Calculated properties

CaMgF₄ in C2/c, (1 1 0) surface, film 9.6 angstroms in thickness; r2SCAN+D4; VBM depth below vacuum: 7.60 eV
Hf2TiSiC4 in P3m1; vdW-DF3-opt1 (remark: doubtful: it includes the strain energy of another functional's geometry); enthalpy of formation: -0.19 eV per atom
HMnCl₃ in P-1, freestanding sheet, 1L; SOGGA (remark: not the ground state); VBM depth below vacuum: 5.84 eV
In₂TeSe in Cm, freestanding sheet, 2 ML; LDA; CBM effective mass: 0.33 m0
indium sulfide in Imm2, (1 1 0) surface, film 11.2 angstroms in thickness; PBEsol+D3(BJ) (remark: doubtful: it includes the strain energy of another functional's geometry); surface formation energy: 0.58 J/m^2
Y4Zn3Al in Pmmm, Zr substituting for Y (next to 2 Al and 6 Zn), 1 in 16; PBEsol; ΔE_sub: 0.38 eV
CaLa₁₃Zr₂ in Amm2, closely spaced dopants; HSE06; density of electronic states g(E) within roughly 0.4 eV on either side of the Fermi level: 1.213 states/eV per atom
Y₃CuAl₃Si₂ in P-62m, (10-10) surface, film 17.8 angstroms in thickness; HISS; E_vac − EF: 2.89 eV
Ag2CuAl2 in Imm2, (010) surface, 7.5 Å film; r2SCAN; average nearest-neighbour interatomic distance: 2.601 Å; film thickness measured between the outermost atomic centers: 5.913 Å; minimum distance between any two atoms: 2.508 Å
LaCu₃S₃ in R-3, Bi_{S}, 1 in every 12 substituted; N12 (remark: doubtful: it includes the strain energy of another functional's geometry); ΔE_sub: 3.02 eV
KAuBr₃ in C2/m, (1 0 0) surface, film 16.2 angstroms in thickness; HISS; calculated minimum direct energy gap: 1.399 eV
Ge2Si2C in Cm; LDA; calculated band-gap energy: 0.00 eV